Calculations on a (110) slab of Pt8Pd intermetallic (~12 Å thick ({100} of the parent cubic lattice), outermost Pt replaced by Ni) with HSE12s (remark: doubtful) yield a WF of 3.47 eV. With r²SCAN+SOC, we obtain for the (100) facet of V5Au intermetallic [Cmmm, #65] (8.7 Å slab) (remark: doubtful: it includes the strain energy of another functional's geometry) a surface energy γ of 2.55 J/m^2. Calculations on the HNiOCl(11-20) surface [P63mc, #186] (5.0 Å slab) with DFT-r2SCAN yield a theoretical energy gap of 1.46 eV. Calculations on a neutral W-on-Se antisite (site 6 of 6) in a sheet of palladium zirconium tungsten selenide PdZrWSe6 (27-site supercell) with DFT-HSE06 yield a density of electronic states g(E) within roughly 0.4 eV on either side of the Fermi level of 0.151 states/eV per atom. With optB86b-vdW, we obtain for Ta substituting for W in VWCr2 [P4/mmm] (1 in 8) (remark: doubtful: it includes the strain energy of another functional's geometry) a substitutional energy of 0.10 eV. With DFT-HSE06, we obtain for neutral interstitial Cl in Ca2NiTe4O10Cl2 [P-1, #2] (38-site supercell) a theoretical energy separation between the highest filled and lowest empty states of 1.629 eV, a total spin moment per cell of 3 μ_B and a largest on-site spin moment of 1.698 μ_B. Calculations on a neutral Ge interstitial in YAlGe2O7 [C2] (33-atom cell, from the pure elements) with DFT-HSE06 yield a formation energy E_f of 4.54 eV. Calculations on Ga substituting for Ru in Ba2LaRuO6 [R-3] (1 in 4) with DFT-r2SCAN (remark: not the ground state) yield a largest on-site spin moment of 1.559 μ_B. With DFT-r2SCAN, we obtain for a neutral Y-on-Mg antisite in MgY2N [P63/mmc] (32-atom cell) a density of electronic states g(E) within roughly 0.4 eV on either side of the Fermi level of 0.840 states/eV per atom. Calculations on the RbSnCl2I(110) surface [P21/m, #11] (9.2 Å slab) with DFT-r2SCAN yield an electron affinity of 2.79 eV. With PET-OMAD-S (machine-learned potential), we obtain for Au incorporated on the Ag sublattice (next to 11 Ag and 1 Al) in Ag6Al intermetallic [C2/m, #12] (sublattice concentration 1/24) a substitutional energy of -0.20 eV. With SevenNet-0 (machine-learned potential), we obtain for a neutral H interstitial in CsAgC2 [P42/mmc] (32-atom cell, from the pure elements) a formation energy E_f of -0.25 eV. With PET-OMat-S (machine-learned potential), we obtain for a neutral S vacancy (site 1 of 2) in Sn4AsSeS2 [P2/m] (32-atom cell, from the pure elements) a formation energy E_f of 1.33 eV. With optB86b-vdW, we obtain for RhPCl2 [P3m1, #156] an average electron effective mass of 0.64 m_e. Calculations on V substituting for Sn in ZnSnSb2 [I-42d] (10% V) with Hartree-Fock (remark: doubtful: the cells may be in different spin or electronic states, so their differences needn't come from the stated change) yield a theoretical widest DOS gap near the Fermi level E_F of 2.836 eV. In the lab, undoped ZnSnSb2 (chalcopyrite, I-42d) shows a band gap of 0.4 eV. With WC, we obtain for Sr2NH [R-3m] (remark: doubtful: it includes the strain energy of another functional's geometry) an E_form of -0.72 eV/atom. Calculations on a neutral Sr vacancy in SrAg2SeTe [P3m1] (30-atom cell, from the pure elements) with DFT (LDA) (remark: doubtful: it includes the strain energy of another functional's geometry) yield a formation energy E_f of 5.19 eV. Calculations on the Ti2CrCN2(010) surface [Immm, #71] (8.3 Å slab) with DFT-HSE06 yield a density of electronic states g(E) within roughly 0.2 eV on either side of the Fermi level of 0.171 states/eV per atom, a spin polarization ratio near the Fermi energy of 6.10 % and a largest on-site spin moment of 2.910 μ_B. Calculations on Cu substituting for Ga in Mo2GaC MAX phase [P63/mmc] (1 in 8) with DFT-PBEsol yield a density of electronic states g(E) within roughly 0.4 eV on either side of the Fermi level of 0.564 states/eV per atom. Calculations on the (110) facet of Ta3Mo2Rh intermetallic [P4/mmm, #123] (9.1 Å slab) with DFT-r2SCAN yield a density of electronic states g(E) within roughly 0.2 eV on either side of the Fermi level of 0.763 states/eV per atom. Calculations on the ordered W0.5Mo0.5(111) surface [Fd-3m, #227] (3.6 Å slab) with DFT-PBEsol yield a surface energy γ of 3.79 J/m^2. Calculations on the AuAsO4(100) surface [I-4, #82] (6.0 Å slab) with DFT-r2SCAN yield a theoretical energy gap of 1.92 eV. Calculations on Ti2CoNi2Si4 [P3m1] with DFT-PBEsol yield an incompressibility of 174 GPa. Calculations on a neutral Sn vacancy defect (5-fold site) in Sr3Pd4Sn7 intermetallic [P-1, #2] (28-site supercell) with DFT-HSE06 yield a density of electronic states g(E) within roughly 0.4 eV on either side of the Fermi level of 0.368 states/eV per atom.